DFT results

Calculations on gaseous BCl(NMe2) (name: chloro(dimethylamido)boron) with ωB97M-V without VV10//ωB97X-D3(BJ) (remark: not checked against measurements) yield a mean static electronic polarizability of 9.94 Å³.

Calculations on gaseous Te2 (name: ditellurium) with ωB97M-V without VV10//ωB97X-D3(BJ) (remark: not checked against measurements) yield a mean static electronic polarizability of 12.9 Å³.

Calculations on gaseous GeH2 (name: germylene) with ωB97M-V without VV10//ωB97X-D3(BJ) (remark: not checked against measurements) yield a mean static electronic polarizability of 5.60 Å³.

Calculations on gaseous WH2F2 (name: difluorodihydridotungsten) with ωB97M-V without VV10//ωB97X-D3(BJ) (remark: not checked against measurements; a ground state's spin is unsure) yield a mean static electronic polarizability of 6.32 Å³.

Calculations on gaseous Mg(CF3)2 (name: bis(trifluoromethyl)magnesium) with ωB97M-V without VV10//ωB97X-D3(BJ) (remark: not checked against measurements) yield a mean static electronic polarizability of 8.16 Å³.

Calculations on gaseous HfCpCl3 (name: trichloro(cyclopentadienyl)hafnium) with ωB97M-V without VV10//ωB97X-D3(BJ) (remark: not checked against measurements) yield a mean static electronic polarizability of 19.1 Å³.

With ωB97M-V without VV10//ωB97X-D3(BJ), we obtain for gaseous TeH(SMe) (name: hydrido(methanethiolato)tellurium) (remark: not checked against measurements) a mean static electronic polarizability of 11.5 Å³.

Calculations on gaseous W(OH) (name: hydroxotungsten) with ωB97M-V without VV10//ωB97X-D3(BJ) (remark: not checked against measurements; a ground state's spin is unsure) yield a mean static electronic polarizability of 11.0 Å³.

Calculations on gaseous Sn(NH2)4 (name: tetraamidotin) with ωB97M-V without VV10//ωB97X-D3(BJ) (remark: not checked against measurements) yield a mean static electronic polarizability of 11.2 Å³.

Calculations on gaseous C3F3 (name: trifluoropropargyl radical) with ωB97M-V without VV10//ωB97X-D3(BJ) (remark: not checked against measurements) yield a mean static electronic polarizability of 6.39 Å³.

With ωB97M-V without VV10//ωB97X-D3(BJ), we obtain for gaseous Ge(OEt)4 (name: tetraethoxygermane) (remark: not checked against measurements) a mean static electronic polarizability of 21.1 Å³.

Calculations on gaseous SeMe(CF3) (name: methyl(trifluoromethyl)selenium) with ωB97M-V without VV10//ωB97X-D3(BJ) (remark: not checked against measurements) yield a mean static electronic polarizability of 8.43 Å³.

With ωB97M-V without VV10//ωB97X-D3(BJ), we obtain for gaseous MoO2Cl2(py) (name: dichlorodioxo(pyridine)molybdenum) (remark: not checked against measurements) a mean static electronic polarizability of 20.7 Å³.

Calculations on gaseous OsI2 (name: osmium diiodide) with ωB97M-V without VV10//ωB97X-D3(BJ) (remark: not checked against measurements) yield a mean static electronic polarizability of 17.7 Å³.

Calculations on gaseous GeF4(NMe3) (name: tetrafluoro(trimethylamine)germanium) with ωB97M-V without VV10//ωB97X-D3(BJ) (remark: not checked against measurements) yield a mean static electronic polarizability of 11.1 Å³.

Calculations on gaseous Ir(OMe)3 (name: trimethoxoiridium) with ωB97M-V without VV10//ωB97X-D3(BJ) (remark: not checked against measurements) yield a mean static electronic polarizability of 14.1 Å³.

Calculations on gaseous ScCl3(CO) (name: carbonyltrichloroscandium) with ωB97M-V without VV10//ωB97X-D3(BJ) (remark: not checked against measurements) yield a mean static electronic polarizability of 13.2 Å³.

With ωB97M-V without VV10//ωB97X-D3(BJ), we obtain for gaseous SnCl4(thf) (name: tetrachloro(tetrahydrofuran)tin) (remark: not checked against measurements) a mean static electronic polarizability of 21.2 Å³.

Calculations on gaseous GaCl3(SMe2) (name: trichloro(dimethyl sulfide)gallium) with ωB97M-V without VV10//ωB97X-D3(BJ) (remark: not checked against measurements) yield a mean static electronic polarizability of 17.2 Å³.

With ωB97M-V without VV10//ωB97X-D3(BJ), we obtain for gaseous InCl2(OH2) (name: aquadichloroindium) (remark: not checked against measurements) a mean static electronic polarizability of 11.7 Å³.

Calculations on gaseous GeF3Cl (name: chlorotrifluorogermane) with ωB97M-V without VV10//ωB97X-D3(BJ) (remark: not checked against measurements) yield a mean static electronic polarizability of 6.10 Å³.

Calculations on gaseous Co(O)H2 (name: dihydridooxocobalt) with ωB97M-V without VV10//ωB97X-D3(BJ) (remark: not checked against measurements; a species has a lower, rearranged form) yield a mean static electronic polarizability of 5.34 Å³.

Calculations on gaseous InCl(NH2)2 (name: diamidochloroindium) with ωB97M-V without VV10//ωB97X-D3(BJ) (remark: not checked against measurements) yield a mean static electronic polarizability of 10.1 Å³.

With ωB97M-V without VV10//ωB97X-D3(BJ), we obtain for gaseous Mo(tBu)Cl5 (name: (tert-butyl)pentachloromolybdenum) (remark: not checked against measurements) a mean static electronic polarizability of 27.2 Å³.